According to RPBE//rev-vdW-DF2, BH3* + F* → BH2* + HF* over Rh(111) at an F precoverage of 11.9 per nm² (in-plane cell area 1.01 nm²) (remark: only an estimate, as no saddle converged) has an E_a relative to separately adsorbed reactants of 0.35 eV.
According to RPBE//rev-vdW-DF2, the reaction Zr(N(CH3)2)* + H* → Zr* + HN(CH3)2* on Al-terminated D023-ZrAl3(110) has an E_a relative to separately adsorbed reactants of 2.51 eV.